First-principles data

formula & symmetry & theory & electric field gradient (EFG) V_zz at iridium nuclei [×10²¹ V/m²] & η_Q(Ir) \\
\hline
Sr2IrZn3Sn4 & P-4m2 & DFT (r2SCAN) & -5.29 & 0.00 \\